Calculated properties

an O vacancy with added H near the interface of Al2O3 on 4H-SiC(0001), 0.8 Å into the amorphous Al2O3 from interface 1, the Si face, (0001), of 4H-SiC against Al2O3 / HISS (remark: one site in one model; not checked against measurements) / H binding energy at fixed charge state q = +1 (free-atom reference, positive = bound): 3.93 eV
Ga-Zn-O in the amorphous phase (Ga:Zn at. ratio 1:5), Zn atom (bonded to 4 O at 1.91 to 2.00 Å), quenched sample no. 3, free of defects / LAK on r2SCAN geometries (remark: such values missed their lab check; a learned potential made the glass) / C_Q(⁶⁷Zn): 24.3 MHz
the reaction Mo((CH3)3CN)2(N(CH3)2)2* → Mo((CH3)3CN)2(N(CH3)2)* + N(CH3)2* on Si-terminated tetragonal MoSi2(112) precovered with 3.6 I per nm², 1.65 nm² cell / harmonic transition-state theory on optB88-vdW//rev-vdW-DF2 (remark: the same calculation in rev-vdW-DF2 missed its lab check on clean surfaces' barriers; no saddle was found on the path; may be too fast, as any rise to the separated fragments isn't counted) / log10 of the forward rate constant in s⁻¹ at 200 °C: 4.0 / log10 of the forward rate constant in s⁻¹ at 300 °C: 5.8 / log10 of the forward rate constant in s⁻¹ at 400 °C: 7.0
the gas-phase reaction MgCp(OSiMe3) → MgCp + OSiMe3 / a collision-limit estimate on CCSD(T)//PBE0-D3(BJ) (remark: not checked against measurements) / log10 of the upper limit to the high-pressure-limit rate constant (s⁻¹) at 200 °C: -36.6 / log10 of the upper limit to the high-pressure-limit rate constant (s⁻¹) at 300 °C: -27.0 / log10 of the upper limit to the high-pressure-limit rate constant (s⁻¹) at 400 °C: -20.3